[PBE] GaAl6PAs6 (Imm2) (remark: doubtful): mean electron mass = 0.36 m_e
[PBEsol] paraelectric lithium metatantalate, P = 4 GPa (remark: doubtful): mean electron mass = 0.64 m_e
[TPSS] Mg4ZrN4 (P-43m), +1.5% biaxial strain in the (001) plane: mean electron mass = 0.35 m_e
[PBEsol] 2H delafossite CuYO2, P = 12 GPa: mean electron mass = 0.75 m_e
[r2SCAN] ideal β-cristobalite germanium(IV) oxide (Fd-3m): mean electron mass = 0.34 m_e
[LDA] MgZn2O3 (P3m1), +1.5% biaxial strain in the (10-10) plane, other dimensions held: mean electron mass = 0.23 m_e
[optB88-vdW] β-trisilicon tetranitride: mean electron mass = 0.50 m_e; vs measured: Si3N4 (amorphous): electron mass = 0.5 m_e (film, approximate value)
[PBE] Al3GaP3As (Cm), -1% (001) biaxial strain: mean electron mass = 0.34 m_e
[r2SCAN] Pb2F2ClBr (P4mm), +1.5% strain applied along the [100] axis: mean electron mass = 0.45 m_e
[WC] BiSbO4 (Cmmm): mean electron mass = 0.37 m_e
[LAK] Al4HfTiO10 (Amm2), -2.4% biaxial strain in the (001) plane: mean electron mass = 4.85 m_e
[PBEsol] lutetium sesquioxide (P-3m1), constrained to the La2O3 lattice: mean electron mass = 0.29 m_e
[PBE+D3(BJ)] GaInSSe (P3m1), +3% equibiaxial strain in (0001), other strain components zero: mean electron mass = 0.10 m_e
[mBJ] Ti2HfSr3O9 (P-3m1): mean electron mass = 0.88 m_e
[r2SCAN] Sc4InN5 (C2/m), -1% biaxial strain in the (001) plane: mean electron mass = 0.40 m_e
[WC] Al5P4As (Imm2), -3% uniaxial strain along [100]: mean electron mass = 0.32 m_e